Computed values

With hybrid DFT (HSE06), we obtain for the (010) facet of Nb3WMo2 (space group Cm, No. 8) (4.8 Å film) a theoretical energy band gap of 0.00 eV.